When an interstitial Si atom (Si_{i}) in trigonal YOF (best-case growth conditions for incorporation, μ_Si = 0 eV with the elemental standard state as zero) is calculated with r²SCAN with HSE06 band edges (remark: a lower state may be missing; the guest may have taken a host atom's site; an unsure finite-size correction; not checked against measurements), the defect formation energy of the +4 charge state for E_F at the valence band edge is -9.68 eV and the formation energy (E_F = E_g/2) is 3.60 eV. When the reaction Ru(MeCp)2* + H* → Ru(MeCp)* + MeCpH* on Ru(0001) (MeCpH: 1-methylcyclopentadiene) is calculated with rev-vdW-DF2 (remark: this method puts whole depositions too far uphill), the reaction energy with each species adsorbed separately is -1.56 eV. We ran GGA-PBEsol on polar Pca2₁ ZrO2 containing La on 12.5% of cation sites together with compensating O-site vacancies on 3.12% of O sites (fully relaxed (zero stress), one Zr28La4O62 SQS realization, single ferroelectric domain, Voigt axes 1 ∥ long lattice vector and 3 ∥ P counted from fluorite) (remark: not checked against measurements; the polar phase is strongly distorted) and found that its piezoelectric constant e31 is -0.02 C/m2, its piezoelectric constant e32 is -0.61 C/m2, its piezoelectric constant e15 is 0.16 C/m2 and its piezoelectric constant e24 is 0.81 C/m2. When Si(OEt)4 adsorbed on β-Si3N4(0001) with 6.0 OH and 6.0 NH per nm² (undissociated, 0.67 molecules/nm²) is calculated with rev-vdW-DF2//r²SCAN+rVV10 (remark: not checked against measurements; the surface is metastable, as it has a lower form), the ΔE_ads (negative means binding) is -1.01 eV.